Within r2SCAN+D4, BiCmCl6 [P-3, No. 147] is found to have a theoretical density of 5.57 g/cm³ and an energy above the convex hull of competing phases of 9 meV per atom. Bi2SmO4Cl [P4/mmm, No. 123] was studied in HSE06 (remark: 4f levels left out), where its theoretical minimum vertical gap between the valence and conduction bands equals 2.68 eV. OsRb2O4 [Cmc21, No. 36] was studied in r2SCAN, where its theoretical density equals 5.59 g/cm³, its energy above the convex hull of competing phases equals -56 meV per atom and its crystal binding energy relative to isolated atoms equals 4.56 eV/atom. YPtCd2 [Cmcm] was studied in r2SCAN, where its formation energy equals -0.70 eV/atom. Within r2SCAN, Al3Zn6Ce [P6/mmm, No. 191] is found to have a formation energy of -0.22 eV/atom. Within r2SCAN, LiNi2Zn5 [P4/mmm] is found to have a volume of 12.3 Å^3/atom. Within r2SCAN+rVV10, wurtzite AlP [P63mc] is found to have a theoretical density of 2.35 g/cm³, an energy above the convex hull of competing phases of 5 meV per atom and a crystal binding energy relative to isolated atoms of 4.37 eV/atom. Measurements on AlP (F-43m) find a cohesive energy of 193 kcal/mol (four-coordinate structure). Measurements on AlP (cubic, F-43m) find a density of 2.4 g/cm³ (300 K). FeCa3NaO5 [C2/m, No. 12] was studied in r2SCAN+U, where its formation energy equals -2.61 eV/atom.